- first transition state in the aqueous cleavage of the Hf-O bond of Hf(OH)3-OSi(OH)3 (a cluster model of a silicate of Hf) by F⁻, 3 further explicit waters, etchant at 1 mol/L, a path on which the metal first binds the new group; at this point: Hf-F forms: B3LYP-D4/C-PCM Hf-O bond distance (bond to the leaving group) 2.017 Å, imaginary-mode frequency ν_i (magnitude) 80 cm-1, Hf···F distance for the bond being formed 3.070 Å, bond angle between the attacking and departing groups 78 °
- the second transition state in the aqueous cleavage of the Hf-O bond of Hf(OH)3-OTi(OH)3 (a cluster model of doped or mixed HfO2) by H3PO4, 3 further explicit waters, etchant at 1 mol/L, a path on which the metal first binds the new group; at this point: 2 H transfers: B3LYP-D4/C-PCM Hf-O bond distance (bond to the leaving group) 2.055 Å, imaginary-mode frequency ν_i (magnitude) 272 cm-1
- first transition state (TS1) along the pathway by which HCl breaks the Hf–O bond of Hf(OH)2F-OHf(OH)3 (a cluster representing HfO2) in water, 3 further explicit waters, etchant at 1 mol/L, its parts already together, a path on which the metal first binds the new group; at this point: Hf-Cl forms: B3LYP-D4/C-PCM Hf-O bond distance (bond to the leaving group) 2.123 Å, imaginary-mode frequency ν_i (magnitude) 45 cm-1, Hf···Cl distance for the bond being formed 3.410 Å, bond angle between the attacking and departing groups 75 °
- the gas-phase reaction Hf(CH3O)3Cp + Si(O)(OSiH3)2 → Hf(OSi(OCH3)(OSiH3)2)(CH3O)2Cp, second reactant: a molecular model of a silanone, which is an Si=O; surface modeled: silica: ωB97X-D3(BJ) Hf–O interatomic distance for the bond that reacts in the first reactant 1.94 Å, Hf–O Mayer bond order in the first reactant (reacting bond) 1.02, Hf Hirshfeld charge (first reactant) 0.73 e
- second transition state in the aqueous cleavage of the Hf-O bond of Hf(OH)3-OHf(OH)3 (a cluster model of HfO2) by HO2⁻ (keeping its O-O bond), 3 further explicit waters, etchant at 1 mol/L, a path on which the metal first binds the new group; at this point: H transfer: B3LYP-D4/C-PCM Hf-O bond distance (bond to the leaving group) 2.198 Å, imaginary-mode frequency ν_i (magnitude) 365 cm-1
- gas-phase reaction Hf(MeCp)2(CH3)2 + SiH3OH → Hf(OSiH3)(MeCp)2(CH3) + CH4, second reactant: a molecular model of a lone silanol, in its smallest model; surface modeled: silica: ωB97X-D3(BJ) Hf-O distance (new bond, first product) 1.98 Å, Mayer bond order (MBO) of the newly formed Hf–O bond in the first product 0.91, q_Hf (Hirshfeld, product 1) 0.58 e, length of the newly formed H–C bond in the second product 1.10 Å, H-C Mayer BO (bond formed, product 2) 1.00
- gas-phase reaction HfCpCl3 + Si(OH)(OSiH3)3 → Hf(OSi(OSiH3)3)Cl3 + CpH, second reactant: a molecular model of a lone silanol; surface modeled: silica: ωB97X-D3(BJ) Hf-O distance (new bond, first product) 1.91 Å, Mayer bond order (MBO) of the newly formed Hf–O bond in the first product 1.09, q_Hf (Hirshfeld, product 1) 0.70 e, length of the newly formed H–C bond in the second product 1.11 Å, H-C Mayer BO (bond formed, product 2) 0.92
- gaseous Hf(OiPr)⁺, singlet, cation of: isopropoxohafnium: ωB97X-D3(BJ) R_Hf–O 1.787 Å
- the gas-phase reaction HfI4 + Si(OH)(CH3)(OSiH3)2 → Hf(OSi(CH3)(OSiH3)2)I3 + HI, second reactant: a molecular model of a silanol beside a methyl; surface modeled: a low-k organosilicate: ωB97X-D3(BJ) Hf-O distance (new bond, first product) 1.89 Å, Mayer bond order (MBO) of the newly formed Hf–O bond in the first product 1.15, q_Hf (Hirshfeld, product 1) 0.53 e, length of the newly formed H–I bond in the second product 1.61 Å, H-I Mayer BO (bond formed, product 2) 0.99
- initial intermediate in aqueous-phase Hf–O bond breaking by HF2⁻ in the Hf(OH)3–OHf(OH)3 cluster model of HfO2, 3 further explicit waters, etchant at 1 mol/L, a path on which the metal first binds the new group; at this point: with the bond whole and a new group other than water on the metal: B3LYP-D4/C-PCM Hf-O bond distance (bond to the leaving group) 1.976 Å, new-bond length d(Hf–F) 2.034 Å, angle between the newly bound group and the leaving group at the reaction center 100 °
- transition state of the gas-phase reaction Hf(CH3O)(MeCp)2(CH3) + B(OH)(OSiH3)2 → Hf(OB(OSiH3)2)(MeCp)2(CH3) + CH3OH, singlet path; second reactant: a molecular model of boron's hydroxyl; surface modeled: silica: ωB97X-D3(BJ) breaking Hf–O bond length 2.15 Å, order of the breaking hafnium-oxygen bond from Mayer analysis 0.64, breaking H–O bond length 1.11 Å, order of the breaking hydrogen-oxygen bond from Mayer analysis 0.54, incipient Hf–O bond distance 2.44 Å, Mayer bond order of the forming Hf-O bond 0.34
- first intermediate in the aqueous cleavage of the Hf-O bond of HfF3-OSi(OH)3 (a cluster model of a silicate of Hf) by H2O2 (keeping its O-O bond), 3 further explicit waters, etchant at 1 mol/L, a path on which the metal first binds the new group; at this point: with the bond whole and a new group other than water on the metal: B3LYP-D4/C-PCM Hf-O bond distance (bond to the leaving group) 2.013 Å
- transition state in the aqueous cleavage of the Hf-O bond of Hf(OH)3-OHf(OH)3 (a cluster model of HfO2) by OH⁻, 3 further explicit waters, etchant at 1 mol/L, hydrolysis; at this point: Hf-O breaks: B3LYP-D4/C-PCM Hf-O bond distance (bond to the leaving group) 3.157 Å, imaginary-mode frequency ν_i (magnitude) 69 cm-1
- the third transition state in the aqueous cleavage of the Hf-O bond of Hf(OH)2F-OHf(OH)3 (a cluster model of HfO2) by H2O2 (keeping its O-O bond), 3 further explicit waters, etchant at 1 mol/L, a path on which the metal first binds the new group; at this point: 2 H transfers: B3LYP-D4/C-PCM Hf-O bond distance (bond to the leaving group) 2.324 Å, imaginary-mode frequency ν_i (magnitude) 767 cm-1
- TS1 (aqueous Hf–O cleavage by H2PO4⁻, Hf(OH)3-OHf(OH)3 cluster model of HfO2), 3 further explicit waters, etchant at 1 mol/L, a path on which the metal first binds the new group; at this point: Hf-O forms: B3LYP-D4/C-PCM Hf-O bond distance (bond to the leaving group) 1.987 Å, imaginary-mode frequency ν_i (magnitude) 133 cm-1, Hf···O distance for the bond being formed 2.848 Å, bond angle between the attacking and departing groups 84 °
- third intermediate in the aqueous cleavage of the Hf-O bond of Hf(OH)3-OSi(OH)3 (a cluster model of a silicate of Hf) by HF2⁻, 3 further explicit waters, etchant at 1 mol/L, a path on which the metal first binds the new group; at this point: with the bond whole and a new group other than water on the metal: B3LYP-D4/C-PCM Hf-O bond distance (bond to the leaving group) 2.362 Å